Computed values

| formula | system | functional | remark | smallest bond length between H of the adsorbate and Al of the surface [Å] |
|---|---|---|---|---|
| atomic H adsorbed on Al-terminated θ-CuAl2(001) precovered with 19.2 H per nm² | 1.46 nm² cell | rev-vdW-DF2 | - | 1.72 |
| atomic H adsorbed on Al-terminated Al3Ta(110) precovered with 9.3 C per nm² | 1.4 nm² cell | rev-vdW-DF2 | the surface itself rearranges; the layer rearranges into a lower form than its reference; the layer has a lower arrangement that the search missed; the search may have missed a lower arrangement of the layer; may include a further rebuilding of the surface | 1.78 |